Computed values

At the r2SCAN ΔSCF level, the Ge-F pair (Ge_Zr–F_O) in baddeleyite (zirconia) (charge -1, on the O site with 3 Zr at 2.05 to 2.16 Å, atom: Ge with 4 O at 1.93 to 2.39 Å and 1 F at 2.38 Å, part of the defect) (remark: such values missed their lab check) shows a core-level Ge 2p binding-energy shift (relative to Ge on Zr's site at charge 0) of -1.72 eV, an initial-state part of the Ge 2p shift (relative to Ge on Zr's site at charge 0) of -1.77 eV and a final-state (screening) part of the Ge 2p shift (relative to Ge on Zr's site at charge 0) of 0.05 eV.